Zr4IrGa in I422 by PBEsol -> volume 19 Å³/atom
InSbS$_{3}$ in C2/m, no. 12, two-dimensional (2D) nanosheet, 1 layer thick by LDA (remark: doubtful: it includes the strain energy of another functional's geometry) -> energy of formation -0.4 eV/atom
CuSnBiTe$_{3}$ in P2$_{1}$/m, no. 11, (010) facet, film thickness 8.5 Å by HSE06 (remark: doubtful: it includes the strain energy of another functional's geometry) -> surface energy 0.2 J/m2
PdAg4Sn, (100) film, about 9 Å thick (on the ordered crystal's own axes) by r2SCAN (remark: doubtful) -> density of states within about 0.2 eV of the Fermi level 0.216 states/eV per atom
La$_{2}$AsSe in Pmmn, no. 59, neutral Se vacancy, 32-atom cell, chemical potentials of the pure elements by PBEsol -> defect formation energy 4.7 eV
Mg$_{2}$Pb$_{2}$Se$_{3}$Te in P1, no. 1, (010) facet, film thickness 4.2 Å by HISS+SOC -> ionization energy 5.8 eV
Y$_{4}$Al$_{4}$O$_{11}$ in Pm, no. 6, neutral native Al interstitial, calculated in a cell of 38 atoms by r2SCAN -> net spin moment of the cell 1 μB, largest spin moment on one atom 0.071 μB
WCoPt$_{2}$ in I4/mmm, no. 139 by r2SCAN -> net moment 0.3 μB/atom